Calculated properties

Ba<sub>3</sub>Sb<sub>2</sub>O (space group Pbam), neutral Vac<sub>Ba</sub>, site 4g at 0.03 0.17 0, Ba-rich
functional: r²SCAN+rVV10
ΔE<sub>f</sub>: 4.15 eV

La2SiO4Se (space group Pbcm), neutral Si vacancy, Si-rich
functional: DFT-r2SCAN
ΔE<sub>f</sub>: 8.02 eV

Fe<sub>2</sub>BeSi (space group I4/mmm), neutral Vac<sub>Be</sub>, Be-rich
functional: DFT-r2SCAN
ΔE<sub>f</sub>: 1.34 eV

LaCu<sub>4</sub>GeP<sub>2</sub> (space group P4/nmm), neutral Vac<sub>Ge</sub>, Ge-rich
functional: DFT-r2SCAN
ΔE<sub>f</sub>: 0.87 eV

ScNiAl<sub>2</sub> (space group Cmcm), neutral Vac<sub>Sc</sub>, Sc-rich
functional: DFT-r2SCAN
ΔE<sub>f</sub>: 3.49 eV

L12 Fe3Pt (space group Pm-3m), neutral Pt vacancy, Pt-rich
functional: DFT-r2SCAN
ΔE<sub>f</sub>: 3.03 eV

BaIrO3 (space group C2/c), neutral O vacancy, site 8f at 0.28 0.24 0.74, O-rich
functional: DFT-r2SCAN
ΔE<sub>f</sub>: 2.76 eV

Pr3UO6Cl3 (space group P63/m), neutral U vacancy, U-rich
functional: DFT-r2SCAN
ΔE<sub>f</sub>: 17.31 eV

ordered Ti<sub>2</sub>Ga<sub>2.5</sub>Al<sub>0.5</sub> (space group P4/m), neutral Vac<sub>Ga</sub>, site 1a at 0 0 0, Ga-rich
functional: DFT-r2SCAN
ΔE<sub>f</sub>: 1.32 eV

B19 WIr (space group Pmma), neutral Vac<sub>W</sub>, W-rich
functional: DFT-r2SCAN
ΔE<sub>f</sub>: 3.34 eV

Sr3Si2B6O16 (space group P-1), neutral Sr vacancy, site 1a at 0 0 0, Sr-rich
functional: DFT-r2SCAN
ΔE<sub>f</sub>: 11.22 eV

La<sub>2</sub>CuMnSe<sub>5</sub> (space group Cmc2<sub>1</sub>), neutral Vac<sub>Mn</sub>, Mn-rich
functional: DFT-r2SCAN
ΔE<sub>f</sub>: 2.66 eV

TmRh3C (space group Pm-3m), neutral missing Tm atom, Tm-rich
functional: DFT-r2SCAN
ΔE<sub>f</sub>: 4.90 eV

Ba<sub>3</sub>Zn<sub>5</sub>In<sub>2</sub>O<sub>11</sub> (space group F-43m), neutral Vac<sub>Zn</sub>, site 16e at 0.42 0.42 0.42, Zn-rich
functional: DFT-r2SCAN
ΔE<sub>f</sub>: 5.63 eV

AlB2-type ScB2 (space group P6/mmm), neutral Sc vacancy, Sc-rich
functional: DFT-r2SCAN
ΔE<sub>f</sub>: 5.21 eV

CaZrGeO<sub>5</sub> (space group P-1), neutral Vac<sub>O</sub>, site 2i at 0.28 0.37 0.6, O-rich
functional: DFT-r2SCAN
ΔE<sub>f</sub>: 4.10 eV

L12 Fe<sub>3</sub>Ge, neutral Vac<sub>Fe</sub>, Fe-rich
functional: DFT-r2SCAN
ΔE<sub>f</sub>: 1.37 eV

Ba<sub>2</sub>Cu<sub>2</sub>O<sub>3</sub> (space group C2/m), neutral Vac<sub>Ba</sub>, Ba-rich
functional: DFT-r2SCAN
ΔE<sub>f</sub>: 6.65 eV

HfMn<sub>6</sub>Sn<sub>6</sub> (space group P6/mmm), neutral Vac<sub>Mn</sub>, Mn-rich
functional: DFT-r2SCAN
ΔE<sub>f</sub>: 0.51 eV

Pm2Ni3OsGe4 (space group P-4m2), neutral Ge vacancy, site 1c at 0.5 0.5 0.5, Ge-rich
functional: DFT-r2SCAN
ΔE<sub>f</sub>: 1.81 eV

YB2C (space group Pbam), neutral B vacancy, site 4h at 0.15 0.47 0.5, B-rich
functional: DFT-r2SCAN
ΔE<sub>f</sub>: 2.00 eV

Ca(PF<sub>6</sub>)F (space group P-1), neutral Vac<sub>P</sub>, P-rich
functional: DFT-r2SCAN
ΔE<sub>f</sub>: 18.69 eV

stannite Cu2HgGeS4 (space group I-42m), neutral S vacancy, S-rich
functional: DFT-r2SCAN
ΔE<sub>f</sub>: 1.64 eV

Sr<sub>2</sub>AgGe<sub>3</sub> (space group Fmmm), neutral Vac<sub>Ge</sub>, site 16n at 0.25 0 0.08, Ge-rich
functional: DFT-r2SCAN
ΔE<sub>f</sub>: 1.86 eV

B2 FeCo (space group Pm-3m), neutral Fe vacancy, Fe-rich
functional: DFT-r2SCAN
ΔE<sub>f</sub>: 2.47 eV

ordered TiGe<sub>1.5</sub>Si<sub>0.5</sub> (space group Pmma), neutral Vac<sub>Si</sub>, Si-rich
functional: DFT-r2SCAN
ΔE<sub>f</sub>: 0.39 eV

YPd<sub>3</sub>S<sub>4</sub> (space group Pm-3n), neutral Vac<sub>Y</sub>, Y-rich
functional: DFT-r2SCAN
ΔE<sub>f</sub>: 5.19 eV

Ag<sub>2</sub>SnSe<sub>2</sub>S (space group Cmc2<sub>1</sub>), neutral Vac<sub>S</sub>, S-rich
functional: r²SCAN+rVV10
ΔE<sub>f</sub>: 1.70 eV

Sr<sub>3</sub>Sc<sub>2</sub>O<sub>6</sub> (space group I4/mmm), neutral Vac<sub>Sc</sub>, Sc-rich
functional: DFT-r2SCAN
ΔE<sub>f</sub>: 12.15 eV

MgCuP (space group Pnma), neutral Vac<sub>P</sub>, P-rich
functional: DFT-r2SCAN
ΔE<sub>f</sub>: 2.90 eV

Sr<sub>2</sub>Pd (space group Pnma), neutral Vac<sub>Pd</sub>, Pd-rich
functional: DFT-r2SCAN
ΔE<sub>f</sub>: 1.67 eV

rock-salt germanium telluride, neutral Vac<sub>Te</sub>, Te-rich
functional: r²SCAN+rVV10
remark: Another defect let the crystal relax to a form that is 11 meV per atom lower, so the crystal is unstable at 0 K, and these numbers are for the undistorted form
ΔE<sub>f</sub>: 2.55 eV